RbLi2TaO4 (Ama2) by DFT (r2SCAN) => density 4.82 g/cm³, energy above competing phases 25 meV/atom, cohesive energy 5.49 eV/atom